IrTe2 (P-3m1); PBE+D3(BJ); ρ_0λ within the basal plane 10.69 10⁻¹⁶ Ω m²; ρλ product along [001] 17.86 10⁻¹⁶ Ω m²
hcp Li (P63/mmc); DFT-PBE; ρ_0λ within the basal plane 9.362 10⁻¹⁶ Ω m²; ρλ product along [001] 9.885 10⁻¹⁶ Ω m²
AuSn (P6₃/mmc), at the lattice parameters of PtSn; DFT-PBEsol; ρ_0λ within the basal plane 9.949 10⁻¹⁶ Ω m²; ρλ product along [001] 11.40 10⁻¹⁶ Ω m²
HfMoC (P3m1); DFT-PBEsol; ρ_0λ within the basal plane 17.11 10⁻¹⁶ Ω m²; ρλ product along [001] 21.36 10⁻¹⁶ Ω m²
hexagonal close-packed silver; RPBE; ρ_0λ within the basal plane 8.792 10⁻¹⁶ Ω m²; ρλ product along [001] 9.278 10⁻¹⁶ Ω m²
NbC (P63/mmc), on the lattice of NbN; DFT-PBE; ρ_0λ within the basal plane 10.10 10⁻¹⁶ Ω m²; ρλ product along [001] 5.244 10⁻¹⁶ Ω m²
Ti₂CuAl (P3m1); DFT-PBE; ρ_0λ within the basal plane 14.57 10⁻¹⁶ Ω m²; ρλ product along [001] 51.91 10⁻¹⁶ Ω m²
dicalcium nitride (Ca₂N) (R3̄m); DFT-PBE; ρ_0λ within the basal plane 22.49 10⁻¹⁶ Ω m²; ρλ product along [001] 252.9 10⁻¹⁶ Ω m²
TaHfC2 (P4/mmm); DFT-PBE; ρ_0λ within the basal plane 10.26 10⁻¹⁶ Ω m²; ρλ product along [001] 9.175 10⁻¹⁶ Ω m²
zirconium ditelluride (ZrTe₂) (P3̄m1), at 4 GPa; PBE+D3(BJ); ρ_0λ within the basal plane 16.89 10⁻¹⁶ Ω m²; ρλ product along [001] 51.10 10⁻¹⁶ Ω m²
AlAg (R-3m), on the lattice of AlCu; DFT-PBEsol; ρ_0λ within the basal plane 7.718 10⁻¹⁶ Ω m²; ρλ product along [001] 11.57 10⁻¹⁶ Ω m²
nickel monoaluminide (NiAl) (R3̄m), at the lattice parameters of NiPt; DFT-PBE; ρ_0λ within the basal plane 8.878 10⁻¹⁶ Ω m²; ρλ product along [001] 7.663 10⁻¹⁶ Ω m²
AgCuPt (P3m1); DFT-PBEsol; ρ_0λ within the basal plane 7.722 10⁻¹⁶ Ω m²; ρλ product along [001] 12.58 10⁻¹⁶ Ω m²
β-tin (I4₁/amd); DFT-PBE; ρ_0λ within the basal plane 8.036 10⁻¹⁶ Ω m²; ρλ product along [001] 9.654 10⁻¹⁶ Ω m²; energy relative to the diamond cubic phase 38.22 meV atom⁻¹
PtCu2Co2 (R3m); DFT-PBE; ρ_0λ within the basal plane 6.215 10⁻¹⁶ Ω m²; ρλ product along [001] 9.091 10⁻¹⁶ Ω m²
titanium aluminide (TiAl) (P3̄m1); DFT-PBEsol; ρ_0λ within the basal plane 8.371 10⁻¹⁶ Ω m²; ρλ product along [001] 29.07 10⁻¹⁶ Ω m²
TaInSe₂ (P6̄m2); DFT-PBE; ρ_0λ within the basal plane 19.47 10⁻¹⁶ Ω m²; ρλ product along [001] 33.57 10⁻¹⁶ Ω m²
NiAs-type IrSn (P63/mmc); DFT-PBEsol; ρ_0λ within the basal plane 9.953 10⁻¹⁶ Ω m²; ρλ product along [001] 14.72 10⁻¹⁶ Ω m²
Ta₂NbC₃ (I4/mmm); DFT-PBEsol; ρ_0λ within the basal plane 6.930 10⁻¹⁶ Ω m²; ρλ product along [001] 20.57 10⁻¹⁶ Ω m²; Poisson's ratio (Hill) 0.234; speed of sound (longitudinal, polycrystalline) 7.117 km s⁻¹; polycrystalline shear wave velocity 4.192 km s⁻¹; Debye temperature from elastic constants 622.3 K
alpha-titanium (P6₃/mmc); DFT-PBE; ρ_0λ within the basal plane 12.43 10⁻¹⁶ Ω m²; ρλ product along [001] 9.886 10⁻¹⁶ Ω m²
RuIr (R3̄m); DFT-PBEsol; ρ_0λ within the basal plane 3.897 10⁻¹⁶ Ω m²; ρλ product along [001] 4.378 10⁻¹⁶ Ω m²
TaWC (P3m1); DFT-PBEsol; ρ_0λ within the basal plane 11.62 10⁻¹⁶ Ω m²; ρλ product along [001] 9.931 10⁻¹⁶ Ω m²
AgBi (P4/mmm); DFT-PBEsol; ρ_0λ within the basal plane 8.967 10⁻¹⁶ Ω m²; ρλ product along [001] 11.94 10⁻¹⁶ Ω m²
PtSb (P6₃/mmc), at the lattice parameters of PtBi; DFT-PBE; ρ_0λ within the basal plane 9.670 10⁻¹⁶ Ω m²; ρλ product along [001] 12.36 10⁻¹⁶ Ω m²